DFT results

Within PBEsol+D3(BJ), α-quartz BeF$_2$ (space group P3$_1$21) is found to have a theoretical widest band gap in the vicinity of the Fermi level of 8.495 eV and a theoretical E$_{LUMO}$ − E$_{HOMO}$ of 8.495 eV.
Within HSE06@PBE, the orthorhombic SiCO$_4$(110) surface (space group C222$_1$) (13.3 Å thin film) is found to have a theoretical direct gap E$_g$,dir of 5.160 eV.
the monoclinic Nb$_2$W$_3$Mo$_2$(100) surface (space group C2/m) (9.9 Å thin film) was studied in PBE, where its average DOS within approximately ±0.2 eV of the Fermi level equals 0.750 states/eV per atom.
The (010) surface of In2GaSb2As (space group Cm) (9.0 Å film) was studied in PBEsol (remark: doubtful: it includes the strain energy of another functional's geometry), where its surface formation energy equals 0.51 J/m2.
Within r²SCAN+D3(BJ), a sheet of monoclinic NbSnS$_4$ (space group P2/m) (layer count 1) is found to have an E$_{form}$ of -0.77 eV/atom.
Within HSE06, the neutral sulfur vacancy (VS) in a sheet of WSSe (36-atom supercell) (remark: doubtful) is found to have an electron affinity (EA) of 4.36 eV.
Within PBE, a sheet of MnPSe$_3$ (remark: not the ground state) is found to have a total magnetic moment per atom of 0.99 μB/atom.
Within PBE, O substituting for N in TiN (space group P63/mmc) (1 in 18) is found to have a substitution energy of -1.87 eV.
orthorhombic CaMg$_3$H$_8$ (space group Immm) was studied in PET-OMat-S (machine-learned potential), where its average volume per atom equals 11.5 Å³/atom.
Neutral hydrogen in an interstitial position ($\mathrm{H_{i}}$) in monoclinic Ti$_5$MoIr$_6$ (space group Pm) (vs. pure elements, 24 atoms/cell) was studied in PBEsol, where its defect formation energy equals -0.15 eV.
the tetragonal KLaTiO$_4$(100) surface (space group P4/nmm) (7.6 Å thin film) was studied in PET-MAD-S 1.6 (machine-learned potential), where its surface formation energy equals 0.89 J/m2.
Within GLLB-SC, triclinic Ba$_4$SnPb$_3$S$_8$ (space group P1) is found to have a theoretical bandgap of 2.56 eV.
Within RPBE, the tetragonal RhCo$_4$(110) surface (space group I4/m) (7.9 Å thin film) is found to have a WF of 3.69 eV.
Within PBEsol, the hexagonal ScHf$_3$(10-10) surface (space group P6$_3$/mmc) (11.1 Å thin film) is found to have an average DOS within approximately ±0.2 eV of the Fermi level of 1.167 states/eV per atom.
Experiment gives AlN (phase not stated) an electron affinity of 1.9 eV (clean surface, approximate). the cubic AlN(110) surface (space group F-43m) (7.7 Å thin film) was studied in RPBE, where its electron affinity (EA) equals 3.02 eV.
In experiments on GeO2 (P42/mnm), the optical gap is 5.35 eV (rutile, direct-allowed transition). Within r²SCAN0, argutite (GeO$_2$) is found to have a theoretical widest band gap in the vicinity of the Fermi level of 4.930 eV and a theoretical E$_{LUMO}$ − E$_{HOMO}$ of 4.930 eV.